Simulation summary

DFT (r2SCAN) gives the gallium actinium oxide GaAcO₃ [#167] a Fröhlich electron–LO-phonon coupling constant α for the conduction band of 1.56, a large electron polaron binding energy of 102.2 meV, a hole Fröhlich coupling constant α of 3.47, an Eb of the large hole polaron of 234.3 meV, an optical dielectric constant entering the Fröhlich polaron model of 4.49 and a zero-frequency permittivity ε(0) used in polaron modelling of 29.7.

DFT (r2SCAN) gives hexagonal GaInO₃ [#194] a Fröhlich electron–LO-phonon coupling constant α for the conduction band of 1.05, a large electron polaron binding energy of 74.7 meV, a hole Fröhlich coupling constant α of 3.40, an Eb of the large hole polaron of 253.6 meV, an average energy of the polar LO modes of 70 meV and an optical dielectric constant entering the Fröhlich polaron model of 4.09.

DFT (r2SCAN) gives the gallium rhodium oxide GaRhO₃ [#33] a Fröhlich electron–LO-phonon coupling constant α for the conduction band of 1.49, a large electron polaron binding energy of 86.5 meV, a hole Fröhlich coupling constant α of 1.26, an Eb of the large hole polaron of 71.8 meV, an average energy of the polar LO modes of 56 meV and an optical dielectric constant entering the Fröhlich polaron model of 7.93.

DFT (r2SCAN) predicts that RbLiO [Pnma] has a Fröhlich electron–LO-phonon coupling constant α for the conduction band of 3.22, a large electron polaron binding energy of 123.3 meV, an optical dielectric constant entering the Fröhlich polaron model of 2.95, a zero-frequency permittivity ε(0) used in polaron modelling of 10.6 and an average energy of the polar LO modes of 37 meV.

r2SCAN+rVV10 predicts that the barium beryllium phosphide Ba₂BeP₂ [#72] has a Fröhlich electron–LO-phonon coupling constant α for the conduction band of 0.90, a large electron polaron binding energy of 28.5 meV, an average energy of the polar LO modes of 32 meV and a zero-frequency permittivity ε(0) used in polaron modelling of 19.2.

r2SCAN+rVV10 predicts that the sodium lead selenide Na₂PbSe₂ [#164] has a Fröhlich electron–LO-phonon coupling constant α for the conduction band of 2.00, a large electron polaron binding energy of 34.8 meV, a hole Fröhlich coupling constant α of 3.23, an Eb of the large hole polaron of 56.5 meV, an average energy of the polar LO modes of 17 meV and a zero-frequency permittivity ε(0) used in polaron modelling of 34.5.

DFT (r2SCAN) predicts that LiBaH3 [Pm-3m] has a Fröhlich electron–LO-phonon coupling constant α for the conduction band of 1.07, a large electron polaron binding energy of 126.7 meV, a hole Fröhlich coupling constant α of 1.07, an Eb of the large hole polaron of 127.3 meV, an optical dielectric constant entering the Fröhlich polaron model of 4.49 and a zero-frequency permittivity ε(0) used in polaron modelling of 13.8.

r2SCAN+rVV10 predicts that the sodium calcium phosphide NaCaP [#189] has a Fröhlich electron–LO-phonon coupling constant α for the conduction band of 1.13, a large electron polaron binding energy of 39.8 meV, a hole Fröhlich coupling constant α of 1.62, an Eb of the large hole polaron of 57.6 meV, an average energy of the polar LO modes of 35 meV and a zero-frequency permittivity ε(0) used in polaron modelling of 17.5.

r2SCAN+rVV10 predicts that KSrP [Pnma] has a Fröhlich electron–LO-phonon coupling constant α for the conduction band of 1.08, a large electron polaron binding energy of 31.9 meV, a hole Fröhlich coupling constant α of 2.61, an Eb of the large hole polaron of 78.6 meV, an average energy of the polar LO modes of 29 meV and a zero-frequency permittivity ε(0) used in polaron modelling of 10.9.

r2SCAN+rVV10 gives the barium zirconium tin oxide BaZr₂SnO₆ [#160] a Fröhlich electron–LO-phonon coupling constant α for the conduction band of 2.77, a large electron polaron binding energy of 181.3 meV, a hole Fröhlich coupling constant α of 4.43, an Eb of the large hole polaron of 297.6 meV, a zero-frequency permittivity ε(0) used in polaron modelling of 41.9 and an average energy of the polar LO modes of 63 meV.